DFT results

With r2SCAN+rVV10 on rescaled r2SCAN geometries, we obtain for the B_i defect in nickel monoaluminide in Pm-3m (lowest-energy site, B coordinated by 2 Ni and 4 Al, B from B2H6 with H2 as by-product) (remark: not checked against measurements) an E_sol (no ZPE) of 3.00 eV and an E_sol incl. r2SCAN ZPE of 2.68 eV.
With PBEsol on r2SCAN geometries, we obtain for Mn on Zr's site in ZrN in Fm-3m (rich limits set by the pure elements or spontaneous vacancies, ignoring other compounds) (remark: not checked against measurements) a dissolution energy of Mn from bulk Mn (Zr-rich) of 3.21 eV and a dissolution energy of Mn from bulk Mn (N-rich) of 0.24 eV.